According to r²SCAN with spin–orbit coupling, Fe8Al2Si (No. 12) has an orbital moments (spins along [0.42 0 1], Si) of -0.003 μB and an orbital moments (spins along b, Si) of -0.003 μB.

According to r2SCAN, BiOs2O6 (C2/c) has a field gradient Vzz (Os) of 17.0 ×10²¹ V/m² and a field gradient's asymmetry (Os) of 0.76.